First-principles data

r²SCAN + T-matrix and Boltzmann transport predicts that substitutional W on the Al site in AlN (+3 charge state, 1 × 10²⁰ defects per cm³, excluding phonon scattering by free carriers) (remark: this method missed its lab check on dopants that give free carriers) has a mean phonon-defect scattering rate from the mass change alone (2 THz) of 7.1 ns⁻¹, a mean phonon-defect scattering rate from the mass change alone (3 THz) of 120 ns⁻¹, a mean phonon-defect scattering rate from the mass change alone (4 THz) of 550 ns⁻¹, a mean phonon-defect scattering rate from the mass change alone (6 THz) of 89 ns⁻¹, a mean phonon-defect scattering rate from the mass change alone (8 THz) of 56 ns⁻¹ and a mean phonon-defect scattering rate from the mass change alone (12 THz) of 76 ns⁻¹.
HSE06 (partly with r²SCAN force constants) + T-matrix and Boltzmann transport predicts that substitutional Fe on the Mg site in MgO (1 × 10^20 defects per cm^3, each with charge +1 and 5 unpaired electrons, no phonon scattering by free carriers) (remark: the same calculation in r2SCAN missed its lab check on dopants that give free carriers; leaves out scattering by the defect's spin or reorientation) has a mean phonon-defect scattering rate from the mass change alone (2 THz) of 0.18 ns⁻¹, a mean phonon-defect scattering rate from the mass change alone (3 THz) of 1.2 ns⁻¹, a mean phonon-defect scattering rate from the mass change alone (4 THz) of 6.3 ns⁻¹, a mean phonon-defect scattering rate from the mass change alone (6 THz) of 120 ns⁻¹, a mean phonon-defect scattering rate from the mass change alone (8 THz) of 42 ns⁻¹ and a mean phonon-defect scattering rate from the mass change alone (12 THz) of 17 ns⁻¹.
r²SCAN + T-matrix and Boltzmann transport predicts that substitutional Ta on the Zn site in ZnO (+3 charge state, 1 × 10²⁰ defects per cm³, excluding phonon scattering by free carriers) (remark: this method missed its lab check on dopants that give free carriers; the longest shear waves are probably too slow) has a mean phonon-defect scattering rate from the mass change alone (0.5 THz) of 0.042 ns⁻¹ and a mean phonon-defect scattering rate from the mass change alone (1 THz) of 0.80 ns⁻¹.
r²SCAN + T-matrix and Boltzmann transport gives substitutional Au on the C site in 3C-SiC (+3 charge state, 1 × 10²⁰ defects per cm³, excluding phonon scattering by free carriers) (remark: this method missed its lab check on dopants that give free carriers) a mean phonon-defect scattering rate from the mass change alone (2 THz) of 4.8 ns⁻¹, a mean phonon-defect scattering rate from the mass change alone (3 THz) of 68 ns⁻¹, a mean phonon-defect scattering rate from the mass change alone (4 THz) of 880 ns⁻¹, a mean phonon-defect scattering rate from the mass change alone (6 THz) of 130 ns⁻¹, a mean phonon-defect scattering rate from the mass change alone (8 THz) of 65 ns⁻¹ and a mean phonon-defect scattering rate from the mass change alone (12 THz) of 79 ns⁻¹.
HSE06 (partly with r²SCAN force constants) + T-matrix and Boltzmann transport predicts that substitutional Br on the N site in GaN (+2 charge state, 1 × 10²⁰ defects per cm³, excluding phonon scattering by free carriers) (remark: the same calculation in r2SCAN missed its lab check on dopants that give free carriers) has a mean phonon-defect scattering rate from the mass change alone (1 THz) of 0.040 ns⁻¹, a mean phonon-defect scattering rate from the mass change alone (1.5 THz) of 0.21 ns⁻¹, a mean phonon-defect scattering rate from the mass change alone (2 THz) of 0.74 ns⁻¹, a mean phonon-defect scattering rate from the mass change alone (3 THz) of 5.3 ns⁻¹, a mean phonon-defect scattering rate from the mass change alone (4 THz) of 27 ns⁻¹ and a mean phonon-defect scattering rate from the mass change alone (6 THz) of 14 ns⁻¹.
r²SCAN + T-matrix and Boltzmann transport gives substitutional Cl on the O site in sapphire (Al₂O₃) (+1 charge state, 1 × 10²⁰ defects per cm³, excluding phonon scattering by free carriers) (remark: this method missed its lab check on dopants that give free carriers) a mean phonon-defect scattering rate from the mass change alone (2 THz) of 0.037 ns⁻¹, a mean phonon-defect scattering rate from the mass change alone (3 THz) of 0.21 ns⁻¹, a mean phonon-defect scattering rate from the mass change alone (4 THz) of 0.75 ns⁻¹, a mean phonon-defect scattering rate from the mass change alone (6 THz) of 6.4 ns⁻¹, a mean phonon-defect scattering rate from the mass change alone (8 THz) of 23 ns⁻¹ and a mean phonon-defect scattering rate from the mass change alone (12 THz) of 30 ns⁻¹.
HSE06 (partly with r²SCAN force constants) + T-matrix and Boltzmann transport gives substitutional Al on the Ge site in zinc blende Ge₀.₅Si₀.₅ (ordered model, q = -1, n_def = 1×10²⁰ cm⁻³, without phonon-carrier scattering) (remark: the same calculation in r2SCAN missed its lab check on dopants that give free carriers; the real, disordered material conducts heat much less well) a mean phonon-defect scattering rate from the mass change alone (0.5 THz) of 0.0037 ns⁻¹, a mean phonon-defect scattering rate from the mass change alone (1 THz) of 0.059 ns⁻¹, a mean phonon-defect scattering rate from the mass change alone (1.5 THz) of 0.31 ns⁻¹, a mean phonon-defect scattering rate from the mass change alone (2 THz) of 1.1 ns⁻¹, a mean phonon-defect scattering rate from the mass change alone (3 THz) of 10 ns⁻¹ and a mean phonon-defect scattering rate from the mass change alone (4 THz) of 42 ns⁻¹.
HSE06 (partly with r²SCAN force constants) + T-matrix and Boltzmann transport predicts that substitutional P on the Al site in AlAs (defect conc. 1E20/cm³, charge 0) (remark: the same calculation in r2SCAN missed its lab check; from a small supercell, whose images affect the defect strongly; the force constants are rough) has a mean phonon-defect scattering rate from the mass change alone (0.5 THz) of 4.5e-05 ns⁻¹, a mean phonon-defect scattering rate from the mass change alone (1 THz) of 0.00081 ns⁻¹, a mean phonon-defect scattering rate from the mass change alone (1.5 THz) of 0.0051 ns⁻¹, a mean phonon-defect scattering rate from the mass change alone (2 THz) of 0.024 ns⁻¹, a mean phonon-defect scattering rate from the mass change alone (3 THz) of 0.26 ns⁻¹ and a mean phonon-defect scattering rate from the mass change alone (4 THz) of 0.22 ns⁻¹.
r²SCAN + T-matrix and Boltzmann transport gives substitutional Sc on the In site in ZnInGaO₄ (R3m) (ordered structure, neutral charge state, defect concentration 1×10²⁰ cm⁻³) (remark: this method missed its lab check; the real, disordered material conducts heat much less well) a mean phonon-defect scattering rate from the mass change alone (0.5 THz) of 0.0056 ns⁻¹, a mean phonon-defect scattering rate from the mass change alone (1 THz) of 0.082 ns⁻¹, a mean phonon-defect scattering rate from the mass change alone (1.5 THz) of 0.42 ns⁻¹, a mean phonon-defect scattering rate from the mass change alone (2 THz) of 0.99 ns⁻¹, a mean phonon-defect scattering rate from the mass change alone (3 THz) of 11 ns⁻¹ and a mean phonon-defect scattering rate from the mass change alone (4 THz) of 18 ns⁻¹.
PBEsol (partly with r²SCAN force constants) + T-matrix and Boltzmann transport gives substitutional P on the In site in InAs (+2 charge state, 1 × 10²⁰ defects per cm³, excluding phonon scattering by free carriers) (remark: the same calculation in r2SCAN missed its lab check on dopants that give free carriers; the host's gap nearly or wholly closes in this functional) a mean phonon-defect scattering rate from the mass change alone (0.5 THz) of 0.039 ns⁻¹, a mean phonon-defect scattering rate from the mass change alone (1 THz) of 0.91 ns⁻¹, a mean phonon-defect scattering rate from the mass change alone (1.5 THz) of 13 ns⁻¹ and a mean phonon-defect scattering rate from the mass change alone (2 THz) of 33 ns⁻¹.
r²SCAN + T-matrix and Boltzmann transport predicts that Al on Hf's site in monoclinic HfO2 (P21/c) (charge -1, no free-carrier scattering, 1e20 defects/cm³) (remark: this method missed its lab check on dopants that give free carriers; the host's anharmonic force constants fit less well than usual) has a mean phonon-defect scattering rate from the mass change alone (1.5 THz) of 0.73 ns⁻¹, a mean phonon-defect scattering rate from the mass change alone (2 THz) of 2.2 ns⁻¹, a mean phonon-defect scattering rate from the mass change alone (3 THz) of 13 ns⁻¹, a mean phonon-defect scattering rate from the mass change alone (4 THz) of 37 ns⁻¹, a mean phonon-defect scattering rate from the mass change alone (6 THz) of 51 ns⁻¹ and a mean phonon-defect scattering rate from the mass change alone (8 THz) of 19 ns⁻¹.
HSE06 (partly with r²SCAN force constants) + T-matrix and Boltzmann transport predicts that a substitutional N dopant in cubic diamond (C) (-1 charge state, 1 × 10²⁰ defects per cm³, excluding phonon scattering by free carriers) (remark: the same calculation in r2SCAN missed its lab check on dopants that give free carriers; from a small supercell, whose images affect the defect strongly) has a mean phonon-defect scattering rate from the mass change alone (4 THz) of 0.0011 ns⁻¹, a mean phonon-defect scattering rate from the mass change alone (6 THz) of 0.0060 ns⁻¹, a mean phonon-defect scattering rate from the mass change alone (8 THz) of 0.021 ns⁻¹, a mean phonon-defect scattering rate from the mass change alone (12 THz) of 0.14 ns⁻¹, a mean phonon-defect scattering rate from the mass change alone (16 THz) of 0.76 ns⁻¹ and a mean phonon-defect scattering rate from the mass change alone (24 THz) of 2.7 ns⁻¹.